Simulation summary

Q: What does r²SCAN give for V11Cr (No. 65)?
A: The volume is 13 A^3/atom.

Task: estimate the r2SCAN shifted to the HSE06 gap result for AgCuSbO4 (No. 74).
Answer: calculated absorption onset relative to the band gap 0.23 eV, direct-transition absorption onset at α = 10 × 10⁴ cm⁻¹ 2.39 eV, linear absorption coefficient (direct transitions, 589 nm) 1.6 per μm and ideal solar cell efficiency for a 0.5 μm thick absorber with direct absorption only 19.2 %

Task: estimate the r2SCAN+rVV10 result for Tl3PaTe4 (No. 65).
Answer: electron density-of-states effective mass 7.1 m0, N_C (300 K) 4.7e+20 cm^-3, ΔE to next CB 0.04 eV, hole effective mass m_p* 0.51 m0, density of states effective mass of holes 0.76 m0 and 300 K effective density of valence-band states N_V 1.7e+19 cm^-3

Q: What does r²SCAN give for Y2IrPd (No. 123)?
A: The average Bader charge of Y is 1.68 e, the average Bader charge of Ir is -1.90 e and the average Bader charge of Pd is -1.45 e.

Task: estimate the r2SCAN+rVV10 result for La3Te2S2 (No. 12).
Answer: imaginary part of the interband dielectric function at 0.5 eV 10, imaginary part of the interband dielectric function at 0.75 eV 3.6, imaginary part of the interband dielectric function at 1 eV 2.6, imaginary part of the interband dielectric function at 1.25 eV 1.5, imaginary part of the interband dielectric function at 1.5 eV 1.6 and imaginary part of the interband dielectric function at 2 eV 1.9

Task: estimate the r2SCAN+rVV10 result for C22H4F8O2 (No. 2).
Answer: elastic tensor component C45 -1.7 GPa, elastic tensor component C46 -4.2 GPa and elastic tensor component C56 -0.3 GPa

Q: What does r2SCAN+rVV10 shifted to the HSE06 gap give for C15H12AgF3N4O3S (P-1)?
A: The refractive index n at 44° from [100] (λ = 589 nm) is 1.64, the RI at 589 nm (vibration direction 40° from b) is 1.67 and the n (λ = 589 nm, E at 42° to c) is 2.17.

Task: estimate the r²SCAN result for ThRuIn (No. 12).
Answer: maximum ρλ over the transport axes 35.2 ×10⁻¹⁶ Ω m²